When the (001) surface of SrMo6Se4S4 (P1) (ending in Sr over Se and Mo) is calculated with DFT (r2SCAN), the workfunction is 2.79 eV.
When Se at the Cl position in CdC₄N₂H₄Cl₂ (C2/m) is calculated with r²SCAN+rVV10 with HSE06 band edges, the zero-phonon line energy E_ZPL for capture of a hole by the defect with charge -1 is 2.45 eV, the structural relaxation energy after a defect of charge -1 captures a hole is 0.49 eV, the mean phonon energy E_ph for capture of a hole by the -1 charge state is 49 meV, the Huang–Rhys factor S (lower bound, hole capture, q = -1) is 10.1, the ΔE_b (classical, nonradiative hole capture, q = -1) is 1.94 eV and the E_em (radiative h⁺ capture, initial charge -1) is 1.96 eV.
When an interstitial Pt atom in anatase (TiO₂) is calculated with r²SCAN with HSE06 band edges (remark: further charges may be stable), the emission linewidth at 300 K for electron capture by the +5 charge state is 0.55 eV.
We ran r²SCAN+rVV10 on the (101̄) face of NbS₄ (C2/c) (S termination above 2 S and S, from the bulk band edges) and found that its ionisation energy is 4.90 eV.
We ran hybrid DFT (HSE06) on a N–C defect pair (N_{C}–Cᵢ) in C (Fd3̄m) (remark: shallow levels aren't counted) and found that its highest charge state in which the defect is stable is 1 e and its min. stable charge state is -1 e.
When a Cr-on-Ga antisite in RbGaCr₂O₈ (C2/m) is calculated with r²SCAN with HSE06 band edges (remark: further charges may be stable), the number of unpaired electrons (q = +2) is 1, the number of unpaired electrons (q = +1) is 2 and the number of unpaired electrons (q = 0) is 3.
When N on S's site in BS2 (P21/c) (site 4e at 0.24 0.03 0.27) is calculated with r²SCAN+rVV10 with HSE06 band edges, the (-1/0) level relative to the valence band maximum is 1.22 eV and the (-1/0) level's depth below the conduction band minimum is 2.04 eV.
When a Sn monovacancy in ZnSn₂O₅ (Cmcm) (at the defect's most favorable μ limit) is calculated with r²SCAN with HSE06 band edges (remark: further charges may be stable), the defect formation energy of the +2 charge state for E_F at the valence band edge is 4.83 eV, the defect formation energy of the +1 charge state for E_F at the valence band edge is 5.20 eV, the defect formation energy of the 0 charge state for E_F at the valence band edge is 5.85 eV, the defect formation energy of the -1 charge state for E_F at the valence band edge is 7.77 eV, the defect formation energy of the -2 charge state for E_F at the valence band edge is 9.72 eV and the defect formation energy of the -3 charge state for E_F at the valence band edge is 11.72 eV.
We ran r²SCAN+rVV10 with HSE06 band edges on a Sb-on-Al antisite in ordered Ga₀.₈Al₀.₂Sb (R3m) (remark: further charges may be stable) and found that its zero-phonon transition energy for electron capture by the q = +2 defect is 0.75 eV, its reorganization energy for electron capture by the q = +2 defect is 0.09 eV, its average vibrational quantum for electron capture by a centre of charge +2 is 22 meV, its Huang–Rhys factor (lower bound) for electron capture in the +2 charge state is 4.0, its classical electron capture barrier ΔE_b (initial charge +2) is 1.23 eV and its peak photon energy emitted if electron capture by the +2 charge state is radiative is 0.66 eV.
When the (101) surface of YNiPb (Pnma) (ending in Y over YNiPb) is calculated with DFT (r2SCAN), the isotropic part of the surface stress tensor (positive for tension) is 0.3 N/m.
When an interstitial H atom in CaGa₂O₄ (Pna2₁) (at the defect's most favorable μ limit) is calculated with r²SCAN with HSE06 band edges, the midgap formation energy is 0.11 eV.
We ran r²SCAN+rVV10 on the (001) face of (H₃O)CdCl₃ (Pnma) (H termination above O) and found that its change in distance of the outermost H atoms from the slab midplane on relaxation is -1.25 Å.
When Tl₃TcF₇ (Cm) is calculated with r²SCAN+rVV10, the Tc spin moment magnitude (with SOC) is 1.70 Bohr magnetons.
We ran DFT (r2SCAN) on a neutral Pu monovacancy in PuTcB₂ (Pnma) (Pu-rich limit) and found that its E_f (unrelaxed) is 4.27 eV and its change in total magnetization is 4.6 Bohr magnetons.
When a B–Sc defect pair (B_{Mg}–Sc_{Mg}) in MgO is calculated with hybrid DFT (HSE06), the E_bind (B_{Mg}⁺¹ + Sc_{Mg}⁺¹ ⇌ (B_{Mg}-Sc_{Mg})⁺², positive = bound) is 0.11 eV, the E_bind (B_{Mg}⁰ + Sc_{Mg}⁺¹ ⇌ (B_{Mg}-Sc_{Mg})⁺¹, positive = bound) is 0.45 eV, the E_bind (B_{Mg}⁻¹ + Sc_{Mg}⁺¹ ⇌ (B_{Mg}-Sc_{Mg})⁰, positive = bound) is 0.90 eV and the E_bind (B_{Mg}⁻¹ + Sc_{Mg}⁰ ⇌ (B_{Mg}-Sc_{Mg})⁻¹, positive = bound) is 1.30 eV.
We ran DD-RSH-CAM on Mg at the Al position in ordered In₀.₇₅Al₀.₂₅As (P4̄3m) and found that its (-1/0) level relative to the valence band maximum is 0.04 eV and its (-1/0) level's depth below the conduction band minimum is 1.10 eV.